Computed values

Compound, Space group, Method, Result
HfNbSi2P2, P4mm, DFT (r2SCAN), states at Fermi level with spin-orbit coupling 0.23 per eV per atom; cohesive energy with spin-orbit coupling 5.51 eV/atom
Ti8SnBi2, C2/m, DFT (r2SCAN), states at Fermi level with spin-orbit coupling 0.56 per eV per atom
Sc2NiSn2, C2/m, DFT (r2SCAN), states at Fermi level with spin-orbit coupling 0.77 per eV per atom
Co2TaS3, P21/m, r2SCAN+rVV10, states at Fermi level with spin-orbit coupling 0.03 per eV per atom; cohesive energy with spin-orbit coupling 5.12 eV/atom
BaSrAu2, P4/mmm, DFT (r2SCAN), states at Fermi level with spin-orbit coupling 0.68 per eV per atom
Zr8Pd3Au, P4/mmm, DFT (r2SCAN), states at Fermi level with spin-orbit coupling 0.58 per eV per atom
Sc3Rh2Sn, P4/mmm, DFT (r2SCAN), states at Fermi level with spin-orbit coupling 0.38 per eV per atom
TaCuZn, I4mm, DFT (r2SCAN), states at Fermi level with spin-orbit coupling 0.46 per eV per atom; cohesive energy with spin-orbit coupling 4.32 eV/atom